DFT-PBEsol gives NbTaY3La3O14 (P1, triclinic) (+0.8% (001) biaxial strain) a unit-cell parameter a of 6.552 Å, a b-axis length of 6.572 Å, a cell length c of 7.570 Å, a ρ_calc of 6.423 g/cc, an average nearest-neighbor distance of 2.103 Å and a minimum first-shell distance around O of 1.949 Å.
DFT-PBE predicts that HfZrO4 (Pmmn) (-0.5% uniaxial strain along [100]) has an E_strain of 0.215 meV/atom and a σ_uniaxial (tensile > 0) of -1.067 GPa.